DFT results

We ran PBEsol on trigonal strontium zinc phosphide (SrZn2P2) (space group P-3m1) and found that its lowest zone-center optical phonon frequency (negative if imaginary) is 82.80 cm-1, its average lattice thermal conductivity at 300 K is 8.708 W m⁻¹ K⁻¹, its phonon thermal conductivity perpendicular to the c-axis at 300 K is 10.16 W m⁻¹ K⁻¹, its c-axis κ_lat at 300 K is 5.805 W m⁻¹ K⁻¹ and its mean κ_lat of the monoisotopic crystal at T = 300 K is 9.217 W m⁻¹ K⁻¹.
When SrTl (space group Pm-3m) is calculated with PBEsol, the density of states within about 0.2 eV of the Fermi energy is 0.567 states/eV per atom, the ⟨v_F⟩ is 7.774 10⁵ m/s, the G_VRH is 17.63 GPa, the Young's modulus (Voigt–Reuss–Hill average) is 44.19 GPa, the second-order elastic constant C11 is 42.67 GPa and the second-order elastic constant C12 is 23.47 GPa.
When cubic HfSTe (space group F-43m) is calculated with PBEsol, the mass per unit volume is 7.021 g/cc, the average nearest-neighbor distance is 2.641 Å, the cell parameter a is 10.86 Å and the average distance from the Hf site to its 3 nearest neighbors is 2.527 Å.
When tetragonal Li2CN2 (space group I4/mmm) (under +1.8% shear between [100] and [001]) is calculated with HSE06@PBE, the theoretical E_g is 4.83 eV.
We ran r²SCAN on nitratine (NaNO3) (space group R-3c) (2.5 GPa) and found that its average electron effective mass is 2.74 m0.
When hexagonal zirconium hafnium carbide (Zr2HfC) (space group P6_3/mmc) is calculated with PBEsol, the formation energy is -0.47 eV/atom.
We ran r²SCAN on MAX-phase Ti2CGe and found that its volume per atom is 13.3 Å³ per atom.
We ran PBEsol on La2O2Se (space group P-3m1) (+2.25% uniaxial strain along [0001]) (remark: without LO-TO splitting) and found that its ω_max(Γ) is 372 cm-1.